Computed values

rev-vdW-DF2 predicts that the band of the rock of CH3 bonded to N (the lower in wavenumber of 2 such; one mode per cell) at the reacting site after the step (O)2Hf(NEtMe)2* + H2O → (O)2Hf(NEtMe)(OH)* + HNEtMe (earlier: Hf(NEtMe)4 binds at O-H and loses NEtMe as HNEtMe, then the grafted group loses NEtMe as HNEtMe to another O-H) on SiO2 (amorphous, surface OH: 4.1 nm⁻²) (slab model with a cell area of 1.5 nm²) (remark: such values missed their lab check in r2SCAN+rVV10; one small patch, and a learned potential made the glass; the product may have lower forms) has a harmonic wavenumber of 1093 cm-1. r2SCAN+rVV10 predicts that the band of the symmetric Rh-Si stretch of Si bonded to three Rh (one mode per cell) at the reacting site after the step SiH3* → SiH2* + H* (earlier: SiH4 dissociates at its bond to H) on Rh(111) with no preadsorbed species (slab model with a cell area of 1.0 nm²) (remark: such values missed their lab check in r2SCAN+rVV10; two H had left the Si atom beforehand, which the equation doesn't show; the product may have lower forms) has a harmonic wavenumber of 390 cm-1 and a harmonic wavenumber with D in place of H of 390 cm-1.